DFT results

rMS-RPBEl gives MoCo3Ge4 (R3) a total magnetic moment per atom of 0.29 Bohr magnetons per atom.
PBEsol+SOC predicts that a (001) slab of C2RhU2 (I4/mmm, No. 139) (6.2 Å thick film) has a total magnetic moment per atom of 0.39 Bohr magnetons per atom.
PBEsol+SOC gives a (100) slab of As2FeU (P4/nmm, No. 129) (3.9 Å thick film) a total magnetic moment per atom of 0.09 Bohr magnetons per atom.
PBEsol gives Ge2Ir2Nd (P4/nmm, No. 129) a total magnetic moment per atom of 0.04 Bohr magnetons per atom.
HSE06 predicts that a (110) slab of AlFe2W (P4/mmm, No. 123) (4.0 Å thick film) has a total magnetic moment per atom of 1.19 Bohr magnetons per atom.
vdW-DF-cx gives the (110) surface of FePt4Pd4 (I4/mmm) (11.6 Å film) a total magnetic moment per atom of 0.57 Bohr magnetons per atom.
PBEsol gives MnSiGe (Fmm2) a total magnetic moment per atom of 0.32 Bohr magnetons per atom.
PBEsol predicts that a (110) slab of Au2MnSn6 (Immm, No. 71) (11.1 Å thick film) has a total magnetic moment per atom of 0.29 Bohr magnetons per atom.
PBEsol predicts that a (10-11) slab of Co7Ti6 (R-3m, No. 166) (8.1 Å thick film) has a total magnetic moment per atom of 0.00 Bohr magnetons per atom.
rMS-RPBEl predicts that a (110) slab of CoFe2MnPt2 (P4mm, No. 99) (5.6 Å thick film) has a total magnetic moment per atom of 2.09 Bohr magnetons per atom.
rVV10 gives Hf2Se8SnV (P2/m, No. 10) (remark: not the ground state) a total magnetic moment per atom of 0.08 Bohr magnetons per atom.
r2SCAN gives a (001) slab of NbO4V (P2/c, No. 13) (10.0 Å thick film) a total magnetic moment per atom of 0.33 Bohr magnetons per atom.
HSE12s predicts that a slab cut parallel to the (001) plane of iron(II) fluoride (FeF2) (thickness ≈ 10 Å, Cl substituted for the outermost F) has a total magnetic moment per atom of 1.33 Bohr magnetons per atom.
PBEsol predicts that a (110) slab of Cu2HfSc3 (P4mm, No. 99) (9.0 Å thick film) has a total magnetic moment per atom of 0.00 Bohr magnetons per atom.
PBEsol predicts that the (110) surface of TiFeCuAl (F-43m) (8.3 Å film) (remark: doubtful) has a total magnetic moment per atom of 0.03 Bohr magnetons per atom.
SCAN+rVV10 gives the (10-10) surface of Fe (P6/mmm) (7.8 Å film) (remark: doubtful) a total magnetic moment per atom of 2.69 Bohr magnetons per atom.
WC predicts that AlCrFe2 (P4/mmm, No. 123) has a total magnetic moment per atom of 0.00 Bohr magnetons per atom. Measurements on AlCrFe2 (L2_1, Fm-3m) find a saturation moment per atom of 0.417 μB.
r2SCAN+rVV10 predicts that MnSiSr (P4/nmm, No. 129) has a total magnetic moment per atom of 0.81 Bohr magnetons per atom.
WC predicts that VOF (P41212) has a total magnetic moment per atom of 0.67 Bohr magnetons per atom.
r2SCAN gives a (111) slab of Cu3Au-type MnPd3 (8.9 Å thick film) a total magnetic moment per atom of 1.26 Bohr magnetons per atom.
r2SCAN gives YMn2PN (Cmcm) a total magnetic moment per atom of 1.04 Bohr magnetons per atom.
r2SCAN gives the (10-10) surface of FeCo2 (P-3m1) (10.2 Å film) a total magnetic moment per atom of 2.26 Bohr magnetons per atom.
r2SCAN gives a (110) film of Ni4Zn (about 12 Å thick ({210} on the underlying cubic axes)) a total magnetic moment per atom of 0.43 Bohr magnetons per atom.
r2SCAN gives Ag2AlCoS4 (C2, No. 5) a total magnetic moment per atom of 0.38 Bohr magnetons per atom.
r2SCAN gives Fe4RhZr5 (P4/mmm, No. 123) a total magnetic moment per atom of 0.19 Bohr magnetons per atom.
HSE06 gives a (10-10) slab of Ni3Pt (R-3m, No. 166) (5.3 Å thick film) a total magnetic moment per atom of 0.88 Bohr magnetons per atom.
PBEsol gives a (100) slab of trimanganese silicide (Mn3Si) (Pmmn, No. 59) (10.2 Å thick film) (remark: doubtful) a total magnetic moment per atom of 0.29 Bohr magnetons per atom.
HLE17 gives Al3FeMn2 (P4/mmm, No. 123) a total magnetic moment per atom of 1.35 Bohr magnetons per atom.
PBEsol predicts that a (11-20) slab of GeMn2Rh3 (P-3m1, No. 164) (4.2 Å thick film) has a total magnetic moment per atom of 1.44 Bohr magnetons per atom.
r2SCAN gives BaFe2O9SnSr2 (P-3m1, No. 164) a total magnetic moment per atom of 0.53 Bohr magnetons per atom.
HSE03 predicts that the (110) surface of CrGeO4 (I41md) (8.8 Å film) has a total magnetic moment per atom of 0.33 Bohr magnetons per atom.
PBEsol predicts that a (111) slab of EuPd3 (Pm-3m, No. 221) (4.7 Å thick film) has a total magnetic moment per atom of 1.60 Bohr magnetons per atom.